1. Ta1.25W3.75Si3 (space group I4/mcm), statistically disordered mixed crystal: DFT-r2SCAN mixing energy -14.5 meV/atom, interaction parameter -0.123 eV per shared site, density 14.19 g/cm³, volume above Vegard's law -0.1 %
2. Ta0.5W1.5B (space group I4/mcm), statistically disordered mixed crystal: DFT-r2SCAN (remark: The cell didn't keep the structure that is given, since the atoms of one kind of site moved 0.16 Å together, so its values are those of a distorted form) mixing energy -23.0 meV/atom, interaction parameter -0.184 eV per shared site, density 16.6 g/cm³, volume above Vegard's law -0.1 %